We ran HSE on orthorhombic Sc3CoGaAl2SnGe (Ima2, No. 46) and found that its volume is 17.8 A^3/atom.
We ran DFT-LDA on rhombohedral CsClF6 (R-3, No. 148) and found that its volume is 15.1 A^3/atom.
When monoclinic titanium aluminum nitride (TiAlN2) (Cm, No. 8) is calculated with r²SCAN, the volume is 10.5 A^3/atom.
When orthorhombic Ni3Fe2Co intermetallic (Amm2, No. 38) is calculated with PET-OMat-S (machine-learned potential), the volume is 11.1 A^3/atom.